First-principles data

formula  space group  system  functional  result
ScO2  P42/nmc  -  r2SCAN  shear elastic modulus 92 GPa; E-modulus 235 GPa
orthorhombic CdFe2OTe3  Pmc2_1  -  HSE06  calculated direct band gap 1.02 eV; calculated band gap with SOC 0.80 eV
trigonal BiSi3Sn3  P3  -  r2SCAN  atomic volume 29.3 Å3/atom
tetragonal As2Be2Cl3Li9O2  I4/mmm  (001)-oriented surface  r2SCAN  specific surface energy 0.25 J/m²